Calculated properties

C19H18OS in P-1, triclinic by r2SCAN+rVV10 -> per-atom electron population of the occupied S(3p) states 3.9, mean energy of the filled sulfur 3p states measured from the valence band edge -3.47 eV